Computed values

- theta-alumina in C2/m, complex formed by an O-site vacancy and an O-site vacancy (V_{O}–V_{O}), charge -1, spin 1/2, on the O site with 3 Al at a mean 1.83 Å and the O site with 3 Al at a mean 1.79 Å, about C1 symmetry: HSE total aluminum spin population 0.72 electrons, total oxygen spin population 0.28 electrons
- aluminum nitride, complex formed by a Li-on-Al substitution and a Ti-on-Al substitution (Li_{Al}–Ti_{Al}), charge +1, spin 1, about C1 symmetry: PBEsol on HSE06 geometries (remark: the ground state is unsure) total aluminum spin population 0.04 electrons, total lithium spin population 0.07 electrons, total nitrogen spin population 1.90 electrons, total titanium spin population 0.00 electrons
- ordered Hf0.5Zr0.5O2 in Pc, complex formed by an Al-on-Hf substitution and a W-on-Hf substitution (Al_{Hf}–W_{Hf}), polar orthorhombic phase, Hf and Zr in alternate (001) planes, charge -1, spin 1, about C1 symmetry: r2SCAN on HSE06 geometries total aluminum spin population 0.00 electrons, total hafnium spin population 0.03 electrons, total oxygen spin population 0.42 electrons, total tungsten spin population 1.47 electrons, total zirconium spin population 0.08 electrons
- monoclinic hafnium oxide in P2_1/c, complex formed by an Al-on-Hf substitution and a W-on-Hf substitution (Al_{Hf}–W_{Hf}), charge -2, spin 3/2, about C1 symmetry: DD-PBE0 on HSE06 geometries total aluminum spin population 0.00 electrons, total hafnium spin population 0.11 electrons, total oxygen spin population 0.63 electrons, total tungsten spin population 2.26 electrons